crystal; case; method; remark; result
a Ge dangling bond (backed by three Ge) near the interface of GeO2 on Ge(110); 0.7 Å into the Ge from interface 2; r2SCAN; "one site in one model; one charge is only metastable; the same calculation in HSE06 failed its lab check on Si and SiC"; "defect level (+1/0) above E_V of germanium -0.39 eV; defect level (0/-1) above E_V of germanium -0.04 eV"
interstitial H near the Ge(001)/HfO₂ interface; 0.2 Å into the amorphous HfO2 from interface 1, the upper (001) face of Ge against HfO2, bonded to 1 O at charge +1, bonded to 1 O at charge -1; TASK; "one site in one model; includes a wider rearrangement of the stack; the H stays a proton, with its electrons on the stack's own atoms; its depth differs with its charge; the same calculation in HSE06 missed its lab check"; defect level (+1/-1) above E_V of germanium 0.58 eV
interstitial H near the Ge(001)/Al₂O₃ interface; 2.2 Å into the Ge from interface 2, the lower (001) face of Ge against Al2O3, bonded to 1 O at charge +1, bonded to 1 Ge at charge -1; HISS; "one site in one model; a metastable level in HSE06; the same calculation in HSE06 missed its lab check"; defect level (0/-1) above E_V of germanium 0.51 eV
a Ge vacancy near the interface of SiO2 on Ge(001); 2.0 Å into the Ge from interface 1, at a site bonded to 4 Ge; TASK; "one site in one model; a metastable level in HSE06; not converged with the cell's size; the same calculation in HSE06 missed its lab check"; defect level (-1/-2) above E_V of germanium 0.15 eV